At the PBEsol level, Sb3Al2AsN2P2 [Cm] shows a volume of 20.6 Å³/atom. According to r2SCAN+D3(BJ)-ATM, tetragonal AlGaSe$_5$ [I-4, No. 82] has a volume of 24.5 Å³/atom. At the r2SCAN+D3(BJ)-ATM level, monoclinic ZrTiBr$_8$ [P2, No. 3] shows a volume of 31.5 Å³/atom. According to r2SCAN, orthorhombic In$_4$SiGeS$_2$Te$_4$ [Amm2, No. 38] (0.5 GPa) (remark: doubtful: this method may have relaxed the cell to another structure than the given one) has a volume of 26.9 Å³/atom. According to PET-OMAD-S+D3(BJ) (machine-learned potential), tetragonal GaBAs$_2$ [P-4m2, No. 115] (12 GPa) has a volume of 15.7 Å³/atom. At the optB88-vdW level, tetragonal YFe$_2$Ga$_2$C [P4/mmm, No. 123] ((001) in-plane biaxial strain of +3%) shows a volume of 14.2 Å³/atom. According to PBEsol, MgRh5 [R32] (+2.4% biaxial strain in the (0001) plane) has a volume of 14.2 Å³/atom. According to PBEsol, tetragonal LaEr$_2$Tl [P4/mmm, No. 123] has a volume of 30.3 Å³/atom. At the r2SCAN level, monoclinic In$_2$ZnSiN$_4$ [Pm, No. 6] shows a volume of 13.1 Å³/atom. According to AM05, monoclinic strontium orthostannate [P2$_1$/m, No. 11] (4 GPa) has a volume of 16.5 Å³/atom. At the MACE-MPA-0 (machine-learned potential) level, cubic SrLaAgSn [F-43m, No. 216] shows a volume of 29.9 Å³/atom. According to MACE-MPA-0 (machine-learned potential), tetragonal ScZr$_3$Sn$_2$ [P-4m2, No. 115] has a volume of 23.0 Å³/atom.